Q: What does r²SCAN give for a neutral missing As atom (v_As) (site 3 of 4) in In₂PAs (space group P3m1) (48-atom supercell)?
A: The largest local spin magnetic moment μ_spin is 0.091 Bohr magnetons.